Calculated properties

GFN1-xTB (tight binding) gives hexagonal ordered W0.75Mo0.25S2 in P-6m2 (-2.25% biaxial strain parallel to (0001), zero out-of-plane strain) an energy relative to the unstrained cell of 13.05 meV/atom and a mean in-plane stress, positive in tension of -5.681 GPa.
DFT (PBE) predicts that WRuIr2O8 in Cmmm has a lattice constant a of 6.504 Å, a lattice constant b of 6.642 Å, a lattice constant c of 6.188 Å, a density of 9.907 g/cm³, a mean distance to the nearest neighbour of 1.964 Å and a shortest distance from Ir to its first shell of neighbours of 2.007 Å.
PBE+D3(BJ) predicts that monoclinic SnHfS2Se2 in Pm ((100) biaxial strain, ε = +0.8%) has a longest distance from S to its first shell of neighbours of 2.764 Å and a strain normal to the (100) plane of -0.702 %.
DFT (PBEsol) gives rhombohedral ZrHf2Ge2O10 in R3m a mean electron effective mass of 0.75 m_e.
DFT (PBEsol) predicts that tetragonal TlAsGe2N4 in I-4 has a volume of 13.8 Å³/atom.
LAK gives YSc2AlN4 in Cmme (remark: doubtful: it includes the strain energy of another functional's geometry) an energy relative to the I4/mmm order of 35.88 meV/atom.
DFT (LDA) gives NiAs-type molybdenum mononitride (-2% strain applied along the [1-100] axis) a density of states within about 0.2 eV of the Fermi level of 0.457 states/eV per atom, a mean Fermi velocity of 7.108 10⁵ m/s, an energy relative to the unstrained cell of 6.528 meV/atom and a uniaxial stress, positive in tension of -10.83 GPa.
DFT (r2SCAN) predicts that 1H-AlCaSi in P-6m2 ((0001) biaxial strain, ε = +1.5%) (remark: without LO-TO splitting) has a highest zone-center phonon frequency of 427 cm-1.